Task: estimate the HSE06 ΔSCF on r²SCAN+rVV10 geometries result for a Cl atom (bonded to Si; Cl-Si 2.03 Å; one of 2 alike) of intact adsorbed Si2Cl6 on bare monoclinic-phase HfO2 (001) substrate (coverage 0.95 per nm²) (remark: its lab check passed, but had no case like this; the surface is metastable, as it has a lower form; at best metastable, as a reacted form is lower).
Answer: EB(Cl 2p3/2) (adsorbate-free surface E_vac = 0, calibrated to one experimental line) 204.90 eV

Task: estimate the HSE06 ΔSCF on r²SCAN+rVV10 geometries result for a Cl atom (in ClF, which has no bond to the surface; bonded to F) of reacted ClF3 (split into ClF (with no bond to the surface) and 2 × F (on Ge)) on Ge(100)-(2×1), with one OH and one H on each dimer, and every OH on the same side of the row (coverage 0.78 per nm²) (remark: other products may be lower; less sure, as electrons probably drifted into a level that the hole pulls down; a charge-transfer final state, so the main line may lie higher).
Answer: EB(Cl 2p3/2) (adsorbate-free surface E_vac = 0, calibrated to one experimental line) 204.77 eV

Q: What does r²SCAN ΔSCF on r²SCAN+rVV10 geometries give for a Cl atom (bonded to 2 La of the surface) of reacted SiH2Cl2 (split into ClH2Si (on La and O) and Cl (on La)) on bare hexagonal La2O3(0001) (coverage 0.83 per nm²) (remark: its lab check passed, but had no case like this; other products may be lower; a little less sure, as it converged slowly)?
A: The EB(Cl 2p3/2) (adsorbate-free surface E_vac = 0, calibrated to one experimental line) is 202.41 eV.

Task: estimate the HSE06 ΔSCF on r²SCAN+rVV10 geometries result for a Cl atom (bonded to In; one of 3 alike) of intact adsorbed InCl3 on α-quartz SiO2(0001) with 9.7 geminal silanols per nm² (coverage 0.70 per nm²) (remark: its lab check passed, but had no case like this).
Answer: EB(Cl 2p3/2) (adsorbate-free surface E_vac = 0, calibrated to one experimental line) 204.53 eV